Calculated properties

With DFT (r2SCAN), we obtain for Mg₂SnSr (P4/nmm, tetragonal) an interband ε2 (3 eV) of 11 and an interband ε2 (5 eV) of 4.2.
With DFT (r2SCAN), we obtain for Rh₃Sr₂Zn (R3̄m, rhombohedral) an interband ε2 (0.5 eV) of 50, an interband ε2 (0.75 eV) of 63, an interband ε2 (1 eV) of 40, an interband ε2 (1.25 eV) of 36, an interband ε2 (1.5 eV) of 24 and an interband ε2 (2 eV) of 17.
Calculations on Cu₂Pt₈Sn (C2/m, monoclinic) with DFT (r2SCAN) yield an interband ε2 (0.5 eV) of 108, an interband ε2 (0.75 eV) of 83, an interband ε2 (1 eV) of 61, an interband ε2 (1.25 eV) of 51, an interband ε2 (1.5 eV) of 43 and an interband ε2 (2 eV) of 25.
With DFT (r2SCAN), we obtain for In₉La₂Sr (P4/mmm, tetragonal) an interband ε2 (0.5 eV) of 47, an interband ε2 (0.75 eV) of 49, an interband ε2 (1 eV) of 53, an interband ε2 (1.25 eV) of 44, an interband ε2 (1.5 eV) of 38 and an interband ε2 (2 eV) of 18.
With DFT (r2SCAN), we obtain for Mg₃Pd₂Sc₃ (P6̄2m, hexagonal) an interband ε2 (3 eV) of 7.6 and an interband ε2 (5 eV) of 6.1.
Calculations on TiZr₄ (Ibam, orthorhombic) with DFT (r2SCAN) yield an interband ε2 (3 eV) of 19 and an interband ε2 (5 eV) of 8.8.
Calculations on Na2ZnSn3 (Cm) with DFT (r2SCAN) yield an interband ε2 (0.5 eV) of 25, an interband ε2 (0.75 eV) of 18, an interband ε2 (1 eV) of 21, an interband ε2 (1.25 eV) of 22, an interband ε2 (1.5 eV) of 24 and an interband ε2 (2 eV) of 24.
With DFT (r2SCAN), we obtain for Ir₂MgSi₂Zn₃ (P3m1, trigonal) an interband ε2 (0.5 eV) of 9.8, an interband ε2 (0.75 eV) of 13, an interband ε2 (1 eV) of 6.7, an interband ε2 (1.25 eV) of 7.3, an interband ε2 (1.5 eV) of 9.5 and an interband ε2 (2 eV) of 11.